DFT results

Calculations on Ca₅Cd₄Al (P4/mmm, no. 123) with DFT (r2SCAN) yield a K0 of 35 GPa.